DFT results

compound; functional; remark; distance to the nearest Rh atom (at the easiest hop's saddle) [Å]; height above the clean surface's outermost atom (at the easiest hop's saddle) [Å]; Bader charge (at the easiest hop's saddle) [e]; magnitude of its Hirshfeld spin moment (at the easiest hop's saddle) [μB]
Hf monomer on Rh(100); r²SCAN+rVV10; the program warned about an electronic state; 2.30; 1.82; 1.27; 0.00